{"formula": "CuLaPt2", "sg": "No. 65", "xc": "BEEF-vdW", "density of states within about 0.4 eV of the Fermi energy [states/eV per atom]": 0.254}
{"formula": "Ag2RuSc2", "sg": "No. 139", "xc": "DFT (LDA)", "density of states within about 0.4 eV of the Fermi energy [states/eV per atom]": 0.418}